Computed values

Crystal  Space group  Case  Functional  Result  lab value
titanium palladium silicide TiPdSi  Pnma  (101) slab  r2SCAN  work function 4.04 eV  -
Pr-Ni-Hg compound PrNiHg  Cmcm  -  ab initio molecular dynamics (r2SCAN, at a learned potential's melting point)  volume of the crystal at the calculated melting point, by ab initio dynamics 23.38 Å³ per atom  -
manganese aluminum germanide Mn6AlGe  C2/m  double counting: fixed, bands: r2scan, kelvin: 600  r2SCAN+DMFT at 600 K with a fixed double counting  magnetic ions' share of the states at the poorer edge of the gap by DMFT, taken as 0 if there is no gap or a wide band sets it 0.00 %; mean lasting moment of the Mn atoms by DMFT 2.66 μB  -
scandium copper phosphide ScCu2P2  P-3m1  -  r2SCAN  volume 15.4 Å³ per atom  -
Al4GeO8  C2/m  -  r2SCAN  density 3.99 g/cm³; energy above competing phases 16 meV/atom; cohesive energy 6.11 eV/atom  Al4GeO8 (phase not stated): density = 3.63 g/cm³
barium calcium titanium oxide BaCa2Ti2O7  I4/mmm  -  HSE06  calculated band gap 3.25 eV  -
yttrium carbide Y3C2  C2/m  (001) slab  r2SCAN  surface energy 1.24 J/m²  -
NaHgPO4  Cmcm  -  r2SCAN, quasi-harmonic to first order  mean linear thermal expansion at 300 K by r2SCAN 16.6 10⁻⁶/K; mean Grüneisen parameter at 300 K by r2SCAN 1.35; thermal pressure coefficient at 300 K by r2SCAN 3.18 MPa/K; thermal expansion along a at 300 K by r2SCAN 20.9 10⁻⁶/K; thermal expansion along b at 300 K by r2SCAN 23.9 10⁻⁶/K; thermal expansion along c at 300 K by r2SCAN 5.1 10⁻⁶/K  -